Computed values

titanium cobalt nickel silicide Ti2CoNiSi2 (R3m, No. 160), (0001) biaxial strain, ε = +3% by PET-OMAD-S (machine-learned potential) → mean atomic volume 14.6 Å3/atom
B2 NiTi by HSE → bulk modulus B 175 GPa [observed: bulk modulus = 140 GPa (B2)]
Sr2NI (R-3m) by r²SCAN → heat of formation -1.37 eV per atom
lead lanthanum tantalum oxide Pb2LaTaO6 (R-3, No. 148) by SOGGA → bulk modulus B 106 GPa
PSeTi (Immm, No. 71) by GGA-PBEsol → unit-cell parameter a 3.342 Å, unit-cell edge length b 4.821 Å, c-axis length 11.97 Å, D_calc 5.435 g/cc, average nearest-neighbour interatomic distance 2.484 Å
Fe5Zn (Cmmm) by GGA-PBEsol → DOS within ~0.2 eV of E_F 0.809 states/eV per atom, spin polarization near E_F -5.25 %, highest spin magnetic moment among all atomic sites 2.280 μ_B
Kr (krypton) (Fm-3m, No. 225) by optB86b-vdW → mean atomic volume 45.0 Å3/atom
intermetallic CoPd4In3 (P2/m, No. 10), (001) biaxial strain, ε = -0.8% by GGA-PBEsol → DOS within ~0.4 eV of E_F 0.638 states/eV per atom, highest spin magnetic moment among all atomic sites 1.257 μ_B, E(ε) − E(0) 0.924 meV atom⁻¹, average of the two in-plane principal stresses (tension taken as positive) -1.196 GPa
cobalt nickel ruthenium silicide CoNi4Ru2Si4 (P3m1, No. 156) by r²SCAN → DOS within ~0.4 eV of E_F 0.712 states/eV per atom
Xe (xenon) (P63/mmc, No. 194) by HSE06+D3 → median optical transition energy E_med 11.56 eV, energy relative to bcc -4.49 meV atom⁻¹
intermetallic HfIr5Al4 (P4/mmm, No. 123) by PET-OMat-S (machine-learned potential) → bulk modulus B 224 GPa
gold manganese selenide Au4MnSe4 (I-42m, No. 121) by r2SCAN+rVV10 → DOS within ~0.2 eV of E_F 0.452 states/eV per atom, spin polarization near E_F 31.61 %, highest spin magnetic moment among all atomic sites 4.284 μ_B